According to HSE06 with spin–orbit coupling, p-type transport in TaLaO4 (I4_1/a, No. 88) has a Seebeck coefficient α for a doping density of 1e+18/cm³ at 600 K of 828 μV K⁻¹, a Seebeck coefficient α for a doping density of 1e+19/cm³ at 600 K of 630 μV K⁻¹, a Seebeck coefficient α for a doping density of 1e+20/cm³ at 600 K of 432 μV K⁻¹ and a Seebeck coefficient α for a doping density of 1e+21/cm³ at 600 K of 233 μV K⁻¹.